Within HSE06-D3(BJ)//r2SCAN+rVV10, the ligand transfer F* + BF2Cl → Cl* + BF3, which hands Cl to a top Zn atom (originally bonded to 4 F and 1 O) on F-terminated wurtzite ZnO(10-10) with 11.9 F/nm² (1.34 nm² surface cell) (remark: r2SCAN+rVV10 missed its lab check on barriers; no saddle was found; the barrier from the intact adsorbed state is unknown; the surface is metastable, as it has a lower form) is found to have a max_(i<j) (Ej − Ei) along the reaction path, including desorption of 0.73 eV. Within RPBE//r2SCAN+rVV10, the etch step *ZrF4 + *O + HF(g) + HF(g) → *ZrF4-F + *O-H + HF(g) (HF splitting its H-F bond over ZrF4 and O, with a second HF as the proton's relay) on fluorinated m-ZrO2(-111) with F density 18.0 nm⁻² (before the step the site Zr has bonds of 1.97, 1.99 and 2.24 (to O) and 2.02, 2.07, 2.16 and 2.36 Å (to F), 1.33 nm² slab cell) (remark: not checked against measurements; a better way to the gas may need less; the surface is metastable, as it has a lower form) is found to have a ΔE_overall (maximum of later-state minus earlier-state energy, incl. desorption) of 1.49 eV. outward diffusion of B at the Rh(110) surface (1.6 B atoms/nm², from its most stable site 2.15 to 4.3 Å deep to that up to 2.15 Å deep) was studied in rev-vdW-DF2 (remark: not checked against measurements), where its overall activation energy (no ZPE) equals 1.82 eV, its change in the energy barrier on including zero-point energy equals -0.04 eV and its frequency factor at 300 °C equals 1e+13 s⁻¹. Within r2SCAN+rVV10, the etch step *Ga + *OH + HCl(g) → *Ga-Cl + H2O(g) (HCl turning OH into H2O; once the site has reacted with 1 HCl) on clean (010)-oriented β-Ga2O3 surface (1.37 nm² surface cell) (remark: not checked against measurements; a barrierless path may exist; a higher saddle may lie on the way; includes a rearrangement after desorption; the surface is metastable, as it has a lower form) is found to have a ΔE_overall (maximum of later-state minus earlier-state energy, incl. desorption) of 1.44 eV.